Compound	Space group	Case	Theory	Remark	Result
TiTa2C2	C2/c	(110) surface, 17.7 Å thick layer	PBEsol	-	vacuum work function 3.85 eV
Pb2Cd2S3Se	R-3m	-	LDA	-	calculated widest gap in the density of states around E_F 0.298 eV; calculated energy separation between the highest filled and lowest empty states 0.298 eV
Ti2Co3Ir3	R-3m	-	HSE06	-	bulk modulus B 281 GPa
Si2AsNO	P21	-	r²SCAN	doubtful: the cell and its end members may not have kept one structure	enthalpy of mixing ΔH_mix from the Cmc21 end members Si2N2O and Si2As2O 171.1 meV per atom
Rh5CuAl6	Immm	(001) surface, 6.4 Å film	HSE06	-	calculated VBM–CBM gap 0.00 eV
AuTeSe	P2/c	neutral Au-on-Se antisite defect, 24-atom simulation cell, with respect to the elemental phases	r2SCAN+SOC	doubtful: it includes the strain energy of another functional's geometry	E_form 0.74 eV
MnGa3	Fmmm	-	PBEsol	-	near-Fermi-level density of states (DOS, window half-width ≈ 0.4 eV) 0.451 states/eV per atom; spin polarization near E_F 32.67 %; G_VRH 36.07 GPa; VRH Young's modulus 97.36 GPa; maximum spin magnetic moment on a single atom 2.115 μ_B; speed of sound (shear waves, polycrystal) 2.138 km s⁻¹
Cu8Al	-	(100) film, about 8 Å thick ({110} on the underlying cubic axes), with Co for the outermost Cu	HSEsol	doubtful	vacuum work function 4.16 eV
Ta2Mo3	R-3m	neutral Ta-on-Mo antisite defect (next to 4 Mo and 4 Ta), 35-atom supercell	HSE06	-	near-Fermi-level density of states (DOS, window half-width ≈ 0.4 eV) 0.419 states/eV per atom
SnSi7Ge8	Pmm2	-	r²SCAN	-	lattice parameter a 3.970 Å; length of lattice vector b 7.947 Å; cell length c 11.22 Å
NiWO4	P21/c	(001) surface, 5.0 Å thick layer	r2SCAN+SOC	-	magnetic moment 0.33 μB/atom
Cs2SnBr2I2	I4/mmm	-	LDA	-	V/N 42.0 Å³/atom
NbRu3	I4/mmm	-	HSE06	-	near-Fermi-level density of states (DOS, window half-width ≈ 0.2 eV) 0.767 states/eV per atom; mean Fermi velocity ⟨v_F⟩ 6.148 10⁵ m/s
Ir2PtAl3	P4/mmm	-	r²SCAN	-	bulk modulus B 231 GPa
CuAg2O	C2/m	-	HSEsol	doubtful: it includes the strain energy of another functional's geometry	enthalpy of mixing ΔH_mix from the P-31m end members Ag3O and Cu3O 11.18 meV per atom
Al3GaGe2O10	Pnn2	-	LAK	doubtful: it includes the strain energy of another functional's geometry	formation energy from the elements -2.63 eV atom⁻¹
CV2	P-3m1	-	PBEsol+DMFT	-	largest paramagnetic-state d-shell local moment at long times 0.106 μ_B; instantaneous d-shell moment (maximum over sites) 1.779 μ_B
ZrCoSi3	Cmmm	neutral Si monovacancy (site 3 of 3), 50-atom supercell	r²SCAN	-	near-Fermi-level density of states (DOS, window half-width ≈ 0.4 eV) 0.358 states/eV per atom
Al2GaB3N6	P31m	-	AM05	doubtful: it includes the strain energy of another functional's geometry	formation energy from the elements -0.78 eV atom⁻¹
LiCa2NSe	P4/mmm	C dopant on a N site, 1 in every 8 substituted	PBEsol	-	substitutional energy 4.06 eV
HfNb2Si2	P4/mbm	(100) surface, 13.6 Å thick layer	HISS+SOC	-	near-Fermi-level density of states (DOS, window half-width ≈ 0.2 eV) 0.387 states/eV per atom
Pb2SnS2Se	P-3m1	(10-10) surface, 10.9 Å thick layer	PBEsol	-	ionization potential (IP) 4.70 eV
Y3NiIn3Si2	P31m	neutral Y-on-In antisite defect, 27-atom simulation cell, with respect to the elemental phases	PBEsol	-	E_form 0.14 eV
FeIr2	P-3m1	Co substituting for Fe, 1 in 9	HSE06	-	near-Fermi-level density of states (DOS, window half-width ≈ 0.4 eV) 0.641 states/eV per atom; spin polarization near E_F 0.67 %; net spin magnetic moment per cell 28.55 μ_B; maximum spin magnetic moment on a single atom 3.509 μ_B